Calculations on NbHf2VC4 (space group Pmmm) with DFT-PBEsol yield a DOS within ~0.2 eV of EF of 0.393 states/eV per atom.
With DFT (r2SCAN), we obtain for AlRuMnTa (space group F-43m) a DOS within ~0.2 eV of EF of 0.730 states/eV per atom, an average Fermi velocity of 2.286 10⁵ m/s, a spin polarization P close to the Fermi level of -96.43 % and a maximum local spin moment of 1.130 Bohr magnetons.
Calculations on ScCo6InN2 (space group P4/mmm) with RPBE yield a DOS within ~0.2 eV of EF of 0.569 states/eV per atom, a spin polarization P close to the Fermi level of -21.68 % and a maximum local spin moment of 0.969 Bohr magnetons.
With DFT-PBE, we obtain for A15 IrTi3 (-1% isotropic strain within the (111) plane) a DOS within ~0.2 eV of EF of 1.314 states/eV per atom, an energy difference ΔE with respect to the unstrained lattice of -0.779 meV/atom and a mean in-plane normal stress in the tension-positive convention of -0.404 GPa.